[HSE12] Mg2CdNd [No. 225]: mixing energy relative to Mg3Nd and Cd3Nd in the Fm-3m structure = -8.190 meV atom⁻¹, polycrystalline Poisson's ratio ν (Hill average) = 0.386, aggregate compressional wave velocity V_P = 5.160 km s⁻¹, polycrystalline transverse sound velocity = 2.221 km s⁻¹, Θ_D (elastic) = 253.2 K